When Ge1 Sb2 Se2 Te2 (space group Imm2) is calculated with optB88-vdW, the formation energy from the elements is -0.07 eV per atom.
When AlGa2BN4 (space group Cm) (at 5 GPa) is calculated with DFT-PBEsol, the cell length a is 10.97 Å, the b-axis length is 2.995 Å, the unit-cell parameter c is 5.190 Å, the calculated density is 5.107 g cm⁻³, the average nearest-neighbor distance is 1.731 Å and the ⟨d⟩ from the Al site to its 4 NNs is 1.853 Å.